First-principles data

We ran PBEsol on AuNaRbSb (Ama2, #40) and found that its hole mass (harmonic mean over directions) is 0.521 m_e, its shear modulus (Hill average) is 6.20 GPa, its Young's modulus (Hill average) is 16.88 GPa, its Poisson's ratio (Hill average) is 0.361 and its longitudinal speed of sound in a polycrystal is 2.250 km/s.
When Sc2In2GaN5 (R-3m) is calculated with revTPSS (remark: doubtful), the hole mass (harmonic mean over directions) is 0.648 m_e.